Simulation summary

crystal	symmetry	case	functional	DFT (r2SCAN+rVV10) work of adhesion to the ruthenium (0001) surface [J m⁻²]
Ti2C	Fd-3m	partner: Ru(0001)	r2SCAN+rVV10	5.86
V₂WC₂	P6₃mc	partner: Ru(0001)	r2SCAN+rVV10	5.71